Simulation summary

DFT-PBE gives Fe2Pt3Ni3 (C2/m) (-1% biaxial strain in the (001) plane) a density of states within about 0.2 eV of the Fermi energy of 1.045 states/eV per atom, an electron spin polarization in an energy window around EF of -53.72 %, a maximum local spin moment of 2.797 Bohr magnetons, an E_strain of 3.296 meV/atom and a mean in-plane normal stress in the tension-positive convention of -3.878 GPa. DFT-PBE gives W2CoB2 (Immm) (+0.5% uniaxial strain along [100]) a density of states within about 0.2 eV of the Fermi energy of 0.479 states/eV per atom. BLYP predicts that A15 V3Si (Pm-3n) (at 12 GPa) has a density of states within about 0.2 eV of the Fermi energy of 1.578 states/eV per atom. DFT (LDA) predicts that rhombohedral strontium subnitride (R-3m, #166) has a density of states within about 0.2 eV of the Fermi energy of 0.328 states/eV per atom and a mean Fermi velocity ⟨vF⟩ of 4.548 10⁵ m/s. DFT-PBE gives trigonal La2YTiO6 (P3m1, #156) a density of states within about 0.2 eV of the Fermi energy of 0.220 states/eV per atom, an electron spin polarization in an energy window around EF of 99.99 % and a maximum local spin moment of 0.844 Bohr magnetons. DFT-PBEsol predicts that rhombohedral Hf3N2 (R3m, #160) (-0.75% (0001) biaxial strain) has a density of states within about 0.2 eV of the Fermi energy of 0.564 states/eV per atom, an E_strain of 1.812 meV/atom and a mean in-plane normal stress in the tension-positive convention of -3.115 GPa. DFT-r2SCAN gives orthorhombic In2B2AsSb3 (Imm2, #44) (at 0.5 GPa) a density of states within about 0.2 eV of the Fermi energy of 0.404 states/eV per atom. DFT (LDA) gives monoclinic AgZnGaAs2 (P2/m, #10) a density of states within about 0.2 eV of the Fermi energy of 0.295 states/eV per atom. DFT-PBEsol gives cubic Cs2AuInBr6 (Fm-3m, #225) (at 1.5 GPa) a density of states within about 0.2 eV of the Fermi energy of 0.155 states/eV per atom. DFT (LDA) gives tetragonal RuIr (P4/mmm, #123) a density of states within about 0.2 eV of the Fermi energy of 0.891 states/eV per atom and a mean Fermi velocity ⟨vF⟩ of 7.081 10⁵ m/s. DFT (LDA) gives rhombohedral NbTiC2 (R-3m, #166) a density of states within about 0.2 eV of the Fermi energy of 0.308 states/eV per atom and a mean Fermi velocity ⟨vF⟩ of 6.200 10⁵ m/s. DFT-PBE gives monoclinic Ni3PtSi4 (Pm, #6) (sheared by +4.5% between the [100] and [010] axes) a density of states within about 0.2 eV of the Fermi energy of 0.307 states/eV per atom, an E_strain of 8.753 meV/atom and a shearing stress of 4.749 GPa. DFT-PBE gives face-centered cubic platinum (+1.6% (001) biaxial strain) a density of states within about 0.2 eV of the Fermi energy of 1.879 states/eV per atom, a mean Fermi velocity ⟨vF⟩ of 4.066 10⁵ m/s, an E_strain of 4.829 meV/atom and a mean in-plane normal stress in the tension-positive convention of 3.120 GPa. DFT-PBEsol predicts that PbGe (P63/mmc) has a density of states within about 0.2 eV of the Fermi energy of 0.524 states/eV per atom, a mean Fermi velocity ⟨vF⟩ of 10.45 10⁵ m/s and an E − E(I-4m2) of 18.69 meV/atom. DFT-r2SCAN gives GeSiCSn (Pmm2) (at 4 GPa) a density of states within about 0.2 eV of the Fermi energy of 0.234 states/eV per atom and a mean Fermi velocity ⟨vF⟩ of 9.090 10⁵ m/s. DFT-PBEsol gives a nanosheet of TiSnSe4 a density of states within about 0.2 eV of the Fermi energy of 0.204 states/eV per atom.